Computed values

4H-SiC (#186), C interstitial neighboring substitutional Ti on the Si site (C_i–Ti_Si), 4H polytype, charge -1, spin 1/2, on the quasi-cubic site of Si, about Cs symmetry, nucleus: Si with 4 C at 1.84 to 1.91 Å, 4.39 Å from the atom with the most spin, mean of 2 alike by PBEsol on HSE06 geometries (remark: the isotropic part lacks core polarization) => isotropic ²⁹Si hyperfine coupling a -17.6 MHz, axial ²⁹Si hyperfine coupling b (A∥ = a + 2b) -1.10 MHz